Calculated properties

NiSi2 [Fm-3m], interstitial O, most stable site, O next to 2 Si and 1 Ni
functional: r²SCAN
smallest ħω of the three localized O modes in a rigid host lattice: 24 meV
O vibrational energy ħω (middle of three modes, frozen host lattice): 78 meV
vibrational quantum hν of O in a rigid host (stiffest of three modes): 98 meV